Relaxed structures from a DFT study of Cr on B's site in BN (F-43m)

They can include metastable forms and reference structures, such as a clean host or a free molecule. Learned potentials proposed many of the starting structures, and made any amorphous part.

A periodic cell (B107CrN108, charge -2, net moment 5 μB), relaxed in HSE06:
216
Lattice="0 10.8294 0 -10.8294 0 0 0 0 10.8294" pbc="T T T"
B -5.409 1.808 0.006
B -7.217 3.616 0.006
B -0.003 7.214 0.006
B -1.811 9.022 0.006
N -2.525 4.33 0.72
N -4.695 6.5 0.72
N -9.917 0.892 0.9
N -6.323 0.898 0.901
N -2.704 0.898 0.899
N -8.126 2.702 0.901
N -4.51 2.695 0.905
N -0.857 2.661 0.896
N -9.922 4.508 0.899
N -6.329 4.514 0.905
N -8.127 6.321 0.899
N -0.891 6.315 0.905
N -9.923 8.127 0.901
N -2.71 8.134 0.905
N -6.363 8.168 0.896
N -8.133 9.937 0.9
N -4.516 9.932 0.899
N -0.897 9.931 0.901
B -9.025 0 1.805
B -5.416 0 1.805
B -1.803 0 1.805
B -10.815 1.79 1.798
B -7.234 1.79 1.812
B -3.61 1.807 1.805
B -9.024 3.608 1.805
B -5.433 3.591 1.839
B -1.786 3.591 1.771
B -7.218 5.415 1.805
Cr -3.61 5.414 1.805
B -0.002 5.415 1.805
B -9.025 7.221 1.805
B -5.434 7.239 1.77
B -1.786 7.238 1.839
B -10.815 9.039 1.812
B -7.234 9.039 1.799
B -3.61 9.023 1.805
N -8.133 0.892 2.71
N -4.516 0.898 2.711
N -0.897 0.898 2.709
N -9.923 2.702 2.709
N -6.363 2.662 2.714
N -2.709 2.695 2.705
N -8.127 4.508 2.711
N -0.891 4.514 2.706
N -9.922 6.321 2.711
N -6.329 6.315 2.705
N -8.126 8.127 2.709
N -4.51 8.134 2.706
N -0.857 8.168 2.715
N -9.917 9.937 2.71
N -6.323 9.931 2.709
N -2.704 9.932 2.711
N -4.695 4.329 2.89
N -2.525 6.5 2.89
B -10.827 0.003 3.612
B -3.61 0 3.611
B -9.028 1.802 3.612
B -5.425 1.793 3.62
B -1.811 1.808 3.604
B -7.231 3.6 3.62
B -3.644 3.591 3.629
B -0.003 3.615 3.604
B -9.024 5.415 3.611
B -5.433 5.38 3.629
B -1.786 5.449 3.629
B -10.818 7.23 3.62
B -7.217 7.214 3.604
B -3.575 7.239 3.629
B -9.021 9.027 3.612
B -5.409 9.022 3.604
B -1.795 9.036 3.62
B -7.222 10.826 3.612
N -9.927 0.903 4.516
N -6.326 0.892 4.521
N -2.706 0.898 4.518
N -8.132 2.699 4.521
N -0.903 2.708 4.512
N -9.923 4.511 4.518
N -2.709 4.514 4.524
N -8.126 6.318 4.518
N -4.51 6.315 4.524
N -9.917 8.131 4.521
N -6.317 8.121 4.512
N -8.122 9.927 4.516
N -4.514 9.931 4.518
N -0.894 9.937 4.521
N -4.519 2.662 4.558
N -6.363 4.505 4.558
N -0.857 6.324 4.558
N -2.7 8.168 4.558
B -9.024 0 5.415
B -1.803 0.003 5.417
B -7.223 1.801 5.418
B -3.616 1.79 5.429
B -0.003 1.808 5.412
B -9.028 3.608 5.417
B -5.425 3.6 5.426
B -1.811 3.616 5.412
B -10.815 5.421 5.429
B -7.234 5.408 5.429
B -3.61 5.415 5.413
B -9.021 7.221 5.417
B -5.409 7.214 5.412
B -1.795 7.23 5.426
B -10.826 9.028 5.419
B -7.217 9.022 5.412
B -3.603 9.039 5.429
B -5.416 10.826 5.417
N -8.125 0.9 6.32
N -4.515 0.892 6.328
N -0.899 0.903 6.317
N -9.927 2.704 6.317
N -6.326 2.699 6.327
N -2.706 2.702 6.321
N -8.133 4.51 6.328
N -4.516 4.508 6.322
N -0.897 4.511 6.321
N -9.917 6.319 6.328
N -6.323 6.318 6.321
N -2.704 6.321 6.322
N -8.122 8.125 6.317
N -4.514 8.127 6.321
N -0.894 8.131 6.327
N -9.925 9.929 6.32
N -6.32 9.927 6.317
N -2.705 9.937 6.328
B -7.22 0 7.22
B -3.61 0 7.22
B 0.001 0 7.22
B -9.024 1.804 7.22
B -5.416 1.802 7.223
B -1.803 1.802 7.216
B -10.827 3.608 7.216
B -7.222 3.608 7.223
B -3.61 3.608 7.22
B -9.025 5.415 7.22
B -5.416 5.415 7.22
B -1.803 5.415 7.22
B -10.827 7.221 7.223
B -7.222 7.221 7.216
B -3.61 7.221 7.22
B -9.025 9.025 7.22
B -5.417 9.027 7.216
B -1.803 9.027 7.223
N -9.925 0.9 8.12
N -6.32 0.903 8.122
N -2.705 0.892 8.112
N -8.122 2.704 8.122
N -4.514 2.702 8.118
N -0.894 2.699 8.112
N -9.917 4.51 8.112
N -6.323 4.511 8.118
N -2.704 4.508 8.118
N -8.133 6.32 8.112
N -4.516 6.321 8.118
N -0.897 6.318 8.118
N -9.927 8.125 8.123
N -6.326 8.131 8.112
N -2.706 8.127 8.118
N -8.125 9.929 8.12
N -4.515 9.937 8.112
N -0.899 9.927 8.122
B -9.025 0 9.024
B -5.417 0.003 9.022
B -10.826 1.801 9.021
B -7.217 1.808 9.027
B -3.603 1.79 9.01
B -9.021 3.608 9.022
B -5.409 3.615 9.027
B -1.795 3.6 9.013
B -10.815 5.408 9.01
B -7.234 5.421 9.01
B -3.61 5.415 9.027
B -9.028 7.221 9.022
B -5.425 7.23 9.013
B -1.811 7.214 9.027
B -7.224 9.028 9.021
B -3.616 9.039 9.01
B -0.003 9.022 9.027
B -1.803 10.826 9.022
N -8.122 0.903 9.924
N -4.514 0.898 9.922
N -0.894 0.892 9.918
N -9.917 2.699 9.919
N -6.317 2.708 9.928
N -2.7 2.661 9.881
N -8.126 4.511 9.922
N -4.51 4.514 9.915
N -0.857 4.505 9.881
N -9.923 6.318 9.922
N -6.363 6.324 9.882
N -2.71 6.315 9.915
N -8.132 8.131 9.919
N -0.903 8.121 9.928
N -4.519 8.168 9.881
N -9.927 9.927 9.924
N -6.326 9.937 9.918
N -2.706 9.931 9.922
B -7.222 0.003 10.828
B -3.61 0 10.828
B -9.021 1.802 10.828
B -1.795 1.793 10.819
B -10.818 3.6 10.819
B -3.575 3.591 10.81
B -9.025 5.415 10.828
B -5.434 5.449 10.81
B -1.786 5.38 10.811
B -7.231 7.23 10.819
B -3.644 7.238 10.811
B -9.028 9.027 10.828
B -5.425 9.036 10.819
B -10.827 10.826 10.828

A periodic cell (B107CrN108, charge -1, net moment 4 μB), relaxed in HSE06:
216
Lattice="0 10.8294 0 -10.8294 0 0 0 0 10.8294" pbc="T T T"
B -7.216 0 0
B -3.613 0 0
Cr -0.002 0 0.002
B -8.99 1.824 0.036
B -5.415 1.808 0
B -7.206 3.624 0.005
B 0.001 3.604 -0.001
B -9.024 5.415 0
B -5.415 5.415 0
B -1.805 5.415 0
B -3.623 7.205 0.005
B 0 7.226 0
B -5.415 9.022 0
B -1.841 9.005 0.037
N -6.312 0.906 0.906
N -2.721 0.902 0.902
N -8.083 2.745 0.91
N -4.516 2.713 0.904
N -0.897 2.703 0.897
N -9.925 4.514 0.904
N -6.31 4.522 0.904
N -2.709 4.513 0.903
N -8.12 6.316 0.903
N -4.52 6.308 0.904
N -0.905 6.315 0.905
N -9.932 8.126 0.898
N -6.313 8.116 0.904
N -2.747 8.084 0.91
N -8.108 9.928 0.902
N -4.517 9.924 0.906
N -9.745 1.044 1.082
N -1.086 9.782 1.086
B -8.984 0.025 1.845
B -5.415 0 1.808
B -10.791 1.825 1.841
B -7.204 1.814 1.817
B -3.611 1.804 1.802
B -9.014 3.623 1.814
B -5.412 3.614 1.807
B -1.801 3.604 1.801
B -7.218 5.419 1.806
B -3.611 5.411 1.807
B 0 5.415 1.805
B -9.029 7.226 1.801
B -5.417 7.216 1.807
B -1.815 7.207 1.815
B -7.218 9.026 1.803
B -3.625 9.016 1.818
B -0.037 9.005 1.841
B -1.846 10.803 1.846
N -4.517 0.905 2.713
N -0.902 0.902 2.721
N -9.919 2.744 2.746
N -6.308 2.716 2.715
N -2.707 2.707 2.707
N -8.116 4.521 2.714
N -4.512 4.512 2.71
N -0.903 4.513 2.709
N -9.927 6.316 2.71
N -6.318 6.317 2.71
N -2.714 6.308 2.714
N -8.122 8.123 2.707
N -4.522 8.114 2.715
N -0.91 8.084 2.747
N -9.928 9.927 2.722
N -6.313 9.925 2.713
N -8.074 0.906 2.755
N -2.756 9.923 2.756
B -7.201 0.004 3.628
B 0 0 3.614
B -9.011 1.813 3.625
B -5.412 1.808 3.613
B -1.802 1.804 3.611
B -10.824 3.624 3.623
B -7.216 3.615 3.613
B -3.608 3.609 3.608
B -9.023 5.419 3.611
B -5.415 5.415 3.611
B -1.807 5.411 3.611
B -7.221 7.22 3.608
B -3.614 7.215 3.614
B -0.005 7.205 3.623
B -9.027 9.026 3.612
B -5.418 9.022 3.613
B -1.818 9.016 3.625
B -3.629 10.826 3.629
N -9.923 0.906 4.517
N -6.306 0.905 4.523
N -2.713 0.905 4.517
N -8.114 2.716 4.521
N -4.512 2.711 4.512
N -0.904 2.713 4.516
N -9.925 4.522 4.52
N -6.315 4.515 4.514
N -2.71 4.512 4.512
N -8.12 6.317 4.512
N -4.514 6.315 4.514
N -0.904 6.308 4.52
N -9.926 8.116 4.516
N -6.318 8.118 4.512
N -2.715 8.114 4.522
N -8.117 9.925 4.517
N -4.523 9.925 4.523
N -0.906 9.924 4.517
B -9.021 0 5.415
B -5.415 0 5.415
B -1.808 0 5.415
B -7.216 1.808 5.417
B -3.613 1.808 5.412
B 0 1.808 5.415
B -9.022 3.614 5.417
B -5.415 3.612 5.415
B -1.807 3.614 5.412
B -7.219 5.415 5.415
B -3.611 5.415 5.415
B 0 5.415 5.415
B -9.022 7.216 5.412
B -5.415 7.218 5.415
B -1.807 7.216 5.417
B -7.216 9.022 5.412
B -3.614 9.022 5.418
B 0 9.022 5.415
N -8.116 0.905 6.312
N -4.523 0.905 6.306
N -0.906 0.906 6.312
N -9.926 2.713 6.313
N -6.317 2.711 6.317
N -2.715 2.716 6.308
N -8.12 4.513 6.318
N -4.514 4.515 6.315
N -0.904 4.522 6.31
N -9.925 6.308 6.31
N -6.315 6.315 6.315
N -2.71 6.317 6.318
N -8.115 8.114 6.309
N -4.512 8.118 6.318
N -0.904 8.116 6.313
N -9.923 9.924 6.312
N -6.307 9.925 6.307
N -2.713 9.925 6.313
B -3.628 0.004 7.201
B 0 0 7.216
B -9.027 1.804 7.217
B -5.417 1.808 7.216
B -1.817 1.814 7.204
B -7.221 3.609 7.221
B -3.613 3.615 7.216
B -0.005 3.624 7.206
B -9.023 5.411 7.218
B -5.415 5.415 7.219
B -1.806 5.419 7.218
B -10.825 7.206 7.207
B -7.216 7.215 7.216
B -3.608 7.22 7.221
B -9.012 9.017 7.205
B -5.412 9.022 7.216
B -1.803 9.026 7.218
B -7.201 10.826 7.201
N -9.927 0.902 8.107
N -6.312 0.905 8.116
N -2.755 0.906 8.074
N -8.122 2.707 8.122
N -4.521 2.716 8.114
N -0.91 2.745 8.083
N -9.926 4.514 8.12
N -6.318 4.513 8.12
N -2.714 4.521 8.116
N -8.116 6.309 8.116
N -4.512 6.317 8.12
N -0.903 6.316 8.12
N -9.919 8.086 8.085
N -6.309 8.114 8.115
N -2.707 8.123 8.122
N -8.075 9.924 8.075
N -4.517 9.925 8.117
N -0.902 9.928 8.108
B -5.415 0 9.021
B -1.845 0.025 8.984
B -7.217 1.804 9.027
B -3.625 1.813 9.011
B -0.036 1.824 8.99
B -9.028 3.604 9.029
B -5.417 3.614 9.022
B -1.814 3.623 9.014
B -7.218 5.411 9.023
B -3.611 5.419 9.023
B 0 5.415 9.024
B -9.015 7.207 9.015
B -5.412 7.216 9.022
B -1.801 7.226 9.029
B -10.794 9.006 8.99
B -7.205 9.017 9.012
B -3.612 9.026 9.027
B -8.985 10.807 8.985
N -1.082 1.044 9.745
N -9.749 9.79 9.749
N -8.107 0.902 9.927
N -4.517 0.906 9.923
N -9.931 2.704 9.931
N -6.313 2.713 9.926
N -2.746 2.744 9.919
N -8.12 4.514 9.926
N -4.52 4.521 9.925
N -0.904 4.514 9.925
N -9.925 6.316 9.925
N -6.31 6.308 9.925
N -2.71 6.316 9.927
N -8.085 8.086 9.919
N -4.516 8.116 9.926
N -0.898 8.126 9.932
N -6.312 9.924 9.923
N -2.722 9.927 9.928
B -1.841 1.825 10.792
B -3.623 3.624 10.824
B -7.207 7.206 10.825
B -8.99 9.006 10.794

A periodic cell (B107CrN108, net moment 3 μB), relaxed in HSE06:
216
Lattice="0 10.8294 0 -10.8294 0 0 0 0 10.8294" pbc="T T T"
B -7.219 0 0
B -3.608 0 0
B -8.997 1.837 0.011
B -5.415 1.806 -0.001
B -7.209 3.621 0.001
B -9.021 5.415 0
B -5.418 5.415 0
B -1.808 5.415 0
B -10.828 7.213 0.005
B -7.209 7.209 -0.001
B -3.627 7.203 0.005
B -5.415 9.023 0.001
B -1.841 8.97 0.037
Cr -0.093 10.827 0.003
N -6.316 0.903 0.903
N -2.699 0.895 0.896
N -8.097 2.733 0.904
N -4.513 2.708 0.902
N -0.902 2.714 0.897
N -9.925 4.515 0.904
N -6.312 4.516 0.903
N -2.712 4.514 0.903
N -8.118 6.313 0.905
N -4.523 6.308 0.905
N -0.906 6.312 0.907
N -9.927 8.109 0.909
N -6.316 8.119 0.904
N -2.745 8.082 0.913
N -8.12 9.927 0.903
N -4.513 9.925 0.905
N -9.811 1.018 1.016
N -1.039 9.736 1.094
B -8.997 0.012 1.836
B -5.415 -0.001 1.806
B -10.812 1.839 1.839
B -7.209 1.811 1.81
B -3.607 1.804 1.804
B -9.017 3.621 1.81
B -5.414 3.61 1.806
B -1.807 3.613 1.805
B -7.217 5.414 1.807
B -3.616 5.411 1.808
B 0 5.413 1.808
B -9.022 7.213 1.809
B -5.42 7.215 1.808
B -1.814 7.198 1.822
B -7.219 9.023 1.807
B -3.628 9.012 1.817
B -0.017 8.966 1.864
B -1.841 10.792 1.859
N -8.098 0.905 2.733
N -4.513 0.902 2.708
N -0.902 0.896 2.714
N -9.924 2.733 2.733
N -6.313 2.71 2.71
N -2.707 2.706 2.706
N -8.118 4.516 2.711
N -4.514 4.51 2.709
N -0.905 4.513 2.71
N -9.925 6.31 2.714
N -6.319 6.315 2.71
N -2.716 6.306 2.716
N -8.121 8.12 2.71
N -4.522 8.115 2.715
N -9.927 9.921 2.721
N -6.316 9.925 2.71
N -2.745 9.916 2.747
N -0.906 8.07 2.759
B -7.209 0.001 3.621
B -9.017 1.81 3.621
B -5.414 1.806 3.61
B -1.807 1.805 3.613
B -10.828 3.621 3.621
B -7.217 3.612 3.611
B -3.612 3.609 3.609
B -9.022 5.414 3.613
B -5.417 5.413 3.611
B -1.809 5.41 3.615
B -7.22 7.218 3.612
B -3.616 7.214 3.616
B -0.003 7.196 3.633
B -9.022 9.021 3.617
B -5.42 9.021 3.614
B -1.814 9.007 3.631
B -10.828 10.825 3.617
B -3.627 10.825 3.627
N -9.925 0.903 4.515
N -6.312 0.903 4.516
N -2.712 0.903 4.515
N -8.118 2.711 4.516
N -4.514 2.709 4.51
N -0.905 2.71 4.513
N -9.926 4.517 4.517
N -6.317 4.513 4.513
N -2.712 4.511 4.512
N -8.121 6.316 4.513
N -4.516 6.315 4.515
N -0.905 6.305 4.524
N -9.925 8.116 4.52
N -6.319 8.119 4.514
N -2.716 8.114 4.523
N -8.118 9.925 4.516
N -4.523 9.925 4.521
N -0.906 9.923 4.517
B -9.021 0 5.415
B -5.418 0 5.415
B -1.808 0 5.415
B -7.217 1.807 5.414
B -3.615 1.808 5.411
B 0.001 1.809 5.413
B -9.022 3.613 5.414
B -5.416 3.611 5.413
B -1.809 3.615 5.41
B -7.219 5.415 5.415
B -3.613 5.415 5.415
B -0.001 5.415 5.415
B -9.022 7.217 5.415
B -5.417 7.218 5.416
B -1.809 7.215 5.42
B -7.217 9.023 5.415
B -3.616 9.022 5.419
B 0 9.021 5.417
N -8.118 0.904 6.313
N -4.522 0.905 6.309
N -0.905 0.907 6.312
N -9.925 2.714 6.31
N -6.318 2.71 6.315
N -2.716 2.715 6.307
N -8.12 4.513 6.316
N -4.516 4.514 6.315
N -0.905 4.524 6.306
N -9.926 6.312 6.312
N -6.317 6.317 6.317
N -2.712 6.318 6.318
N -8.118 8.118 6.314
N -4.514 8.121 6.32
N -0.905 8.119 6.317
N -9.925 9.926 6.315
N -6.312 9.926 6.314
N -2.712 9.926 6.315
B -10.827 0.005 7.213
B -7.209 -0.001 7.208
B -3.626 0.004 7.204
B -9.022 1.809 7.212
B -5.419 1.808 7.215
B -1.813 1.822 7.199
B -7.22 3.612 7.218
B -3.616 3.615 7.214
B -0.002 3.633 7.197
B -9.022 5.415 7.216
B -5.416 5.416 7.218
B -1.809 5.419 7.215
B -10.828 7.208 7.208
B -7.217 7.218 7.218
B -3.612 7.22 7.22
B -9.017 9.02 7.208
B -5.414 9.023 7.219
B -1.807 9.025 7.217
N -9.926 0.909 8.108
N -6.315 0.904 8.119
N -2.743 0.913 8.084
N -8.121 2.71 8.12
N -4.521 2.714 8.115
N -0.906 2.758 8.072
N -9.925 4.52 8.116
N -6.318 4.514 8.12
N -2.716 4.523 8.114
N -8.118 6.314 8.118
N -4.514 6.319 8.121
N -0.905 6.316 8.119
N -9.924 8.097 8.097
N -6.313 8.119 8.119
N -2.707 8.123 8.124
N -8.097 9.925 8.096
N -4.513 9.927 8.121
N -0.902 9.933 8.115
B -5.415 0.001 9.023
B -1.839 0.036 8.971
B -7.218 1.807 9.023
B -3.627 1.817 9.013
B -0.015 1.863 8.966
B -9.022 3.617 9.021
B -5.419 3.614 9.021
B -1.813 3.631 9.008
B -7.217 5.415 9.022
B -3.615 5.419 9.022
B 0.001 5.417 9.021
B -9.017 7.208 9.019
B -5.414 7.219 9.023
B -1.807 7.217 9.025
B -10.812 8.991 8.99
B -7.209 9.019 9.019
B -3.607 9.025 9.025
B -8.997 10.818 8.992
N -1.031 1.089 9.74
N -9.811 9.813 9.811
N -8.12 0.903 9.926
N -4.513 0.904 9.925
N -9.926 2.721 9.92
N -6.315 2.71 9.925
N -2.743 2.745 9.917
N -8.118 4.517 9.925
N -4.522 4.521 9.925
N -0.905 4.517 9.923
N -9.925 6.315 9.926
N -6.312 6.313 9.926
N -2.712 6.315 9.927
N -8.098 8.097 9.925
N -4.513 8.121 9.927
N -0.902 8.115 9.933
N -6.316 9.926 9.926
N -2.699 9.933 9.934
B -1.839 1.858 10.794
B -10.827 3.617 10.824
B -3.626 3.626 10.825
B -8.997 8.993 10.817

A periodic cell (B107CrN108, charge +1, net moment 2 μB), relaxed in HSE06:
216
Lattice="0 10.8294 0 -10.8294 0 0 0 0 10.8294" pbc="T T T"
B -7.21 0 0
B -3.62 0 0
B -5.415 1.808 0
B -8.977 1.852 0.003
B -7.205 3.624 0
B -3.624 3.624 0
B 0 3.619 0
B -9.021 5.415 0
B -5.415 5.415 0
B -1.808 5.415 0
B -7.205 7.205 0
B -3.624 7.205 0
B 0 7.21 0
B -5.415 9.021 0
B -1.852 8.978 0.003
N -6.316 0.904 0.904
N -2.713 0.904 0.904
N -8.098 2.732 0.906
N -4.515 2.711 0.904
N -0.904 2.713 0.904
N -9.926 4.514 0.904
N -6.312 4.517 0.904
N -2.711 4.515 0.904
N -8.119 6.314 0.904
N -4.517 6.312 0.904
N -0.904 6.315 0.904
N -9.926 8.116 0.904
N -6.314 8.119 0.904
N -2.732 8.098 0.906
N -8.117 9.926 0.904
N -4.514 9.926 0.904
N -9.811 1.019 1.02
N -1.018 9.811 1.018
B -5.415 0 1.809
B -7.204 1.812 1.812
B -3.619 1.811 1.811
B -9.017 3.625 1.812
B -5.414 3.614 1.808
B -1.811 3.619 1.811
B -7.215 5.416 1.808
B -3.614 5.414 1.808
B 0 5.415 1.808
B -9.018 7.211 1.811
B -5.416 7.215 1.808
B -1.812 7.204 1.812
B -7.211 9.018 1.811
B -3.625 9.017 1.812
B -8.977 0.002 1.852
B -10.828 1.852 1.852
B -0.003 8.978 1.852
B -1.852 10.827 1.852
N -8.098 0.906 2.732
N -4.515 0.904 2.711
N -0.904 0.904 2.713
N -9.924 2.732 2.732
N -6.313 2.711 2.711
N -2.709 2.709 2.709
N -8.118 4.516 2.711
N -4.513 4.513 2.709
N -0.904 4.515 2.711
N -9.926 6.314 2.711
N -6.317 6.317 2.709
N -2.711 6.313 2.711
N -8.12 8.12 2.709
N -4.517 8.118 2.711
N -0.906 8.098 2.732
N -9.926 9.926 2.713
N -6.314 9.925 2.711
N -2.732 9.924 2.732
B -7.205 0 3.624
B -3.624 0 3.624
B 0 0 3.62
B -9.017 1.812 3.625
B -5.414 1.808 3.614
B -1.811 1.811 3.619
B -7.216 3.613 3.613
B -3.613 3.613 3.613
B 0 3.624 3.624
B -9.021 5.416 3.614
B -5.415 5.415 3.612
B -1.808 5.414 3.614
B -7.217 7.217 3.613
B -3.613 7.216 3.613
B 0 7.205 3.624
B -9.018 9.018 3.619
B -5.416 9.021 3.614
B -1.812 9.017 3.625
N -9.926 0.904 4.514
N -6.312 0.904 4.518
N -2.711 0.904 4.515
N -8.118 2.711 4.517
N -4.513 2.709 4.513
N -0.904 2.711 4.515
N -9.926 4.517 4.518
N -6.316 4.513 4.513
N -2.709 4.513 4.513
N -8.12 6.317 4.513
N -4.513 6.316 4.513
N -0.904 6.312 4.517
N -9.926 8.119 4.515
N -6.317 8.12 4.513
N -2.711 8.118 4.516
N -8.119 9.925 4.515
N -4.517 9.926 4.517
N -0.904 9.926 4.514
B -9.021 0 5.415
B -5.415 0 5.415
B -1.808 0 5.415
B -7.215 1.808 5.416
B -3.614 1.808 5.414
B 0 1.808 5.415
B -9.021 3.614 5.416
B -5.415 3.612 5.415
B -1.808 3.614 5.414
B -7.218 5.415 5.415
B -3.612 5.415 5.415
B 0 5.415 5.415
B -9.021 7.216 5.414
B -5.415 7.218 5.415
B -1.808 7.215 5.416
B -7.215 9.021 5.414
B -3.614 9.021 5.416
B 0 9.021 5.415
N -8.119 0.904 6.314
N -4.518 0.904 6.312
N -0.904 0.904 6.316
N -9.926 2.711 6.314
N -6.317 2.709 6.317
N -2.711 2.711 6.313
N -8.12 4.513 6.317
N -4.513 4.513 6.316
N -0.904 4.517 6.312
N -9.926 6.312 6.312
N -6.316 6.316 6.316
N -2.709 6.317 6.317
N -8.118 8.118 6.313
N -4.513 8.12 6.317
N -0.904 8.119 6.314
N -9.926 9.926 6.316
N -6.312 9.926 6.312
N -2.711 9.925 6.314
B -7.205 0 7.205
B -3.624 0 7.205
B 0 0 7.21
B -9.018 1.811 7.211
B -5.416 1.808 7.215
B -1.812 1.812 7.204
B -7.217 3.613 7.217
B -3.613 3.613 7.216
B 0 3.624 7.205
B -9.021 5.414 7.215
B -5.415 5.415 7.218
B -1.808 5.416 7.215
B -7.216 7.216 7.216
B -3.613 7.217 7.217
B 0 7.205 7.205
B -9.017 9.017 7.204
B -5.414 9.021 7.215
B -1.811 9.018 7.211
N -9.926 0.903 8.117
N -6.314 0.904 8.119
N -2.732 0.906 8.097
N -8.12 2.709 8.12
N -4.517 2.711 8.118
N -0.906 2.732 8.097
N -9.926 4.515 8.119
N -6.317 4.513 8.12
N -2.711 4.516 8.118
N -8.118 6.313 8.118
N -4.513 6.317 8.12
N -0.904 6.314 8.119
N -9.924 8.097 8.097
N -6.313 8.118 8.118
N -2.709 8.12 8.12
N -8.097 9.924 8.097
N -4.515 9.925 8.119
N -0.904 9.926 8.117
B -5.415 0 9.021
B -1.852 0.002 8.978
B -7.211 1.811 9.018
B -3.625 1.812 9.017
B -0.003 1.852 8.977
B -9.018 3.619 9.018
B -5.416 3.614 9.021
B -1.812 3.625 9.017
B -7.215 5.414 9.021
B -3.614 5.416 9.021
B 0 5.415 9.021
B -9.017 7.204 9.017
B -5.414 7.215 9.021
B -1.811 7.211 9.018
B -10.827 8.977 8.977
B -7.204 9.017 9.017
B -3.619 9.018 9.018
B -8.977 10.827 8.977
N -1.02 1.019 9.811
N -9.81 9.81 9.811
N -8.117 0.903 9.926
N -4.514 0.904 9.926
N -9.926 2.713 9.926
N -6.314 2.711 9.926
N -2.732 2.732 9.924
N -8.119 4.515 9.926
N -4.518 4.517 9.926
N -0.904 4.514 9.926
N -9.926 6.315 9.926
N -6.312 6.312 9.926
N -2.711 6.314 9.926
N -8.097 8.097 9.924
N -4.515 8.119 9.926
N -0.904 8.116 9.926
N -6.316 9.926 9.926
N -2.713 9.926 9.926
Cr -10.828 0.001 10.828
B -1.852 1.852 10.827
B -8.977 8.977 10.827
